Calculated properties

Within r2SCAN, cubic In₂BaO₄ in Fd-3m (at a pressure of 1.5 GPa) is found to have a lowest optical phonon at the zone centre (negative if imaginary) of 98.47 cm⁻¹, a mean electronic relative permittivity of 4.011, a long-wavelength refractive index (mean over directions) of 2.003 and a birefringence (extraordinary less ordinary index) of 0.000.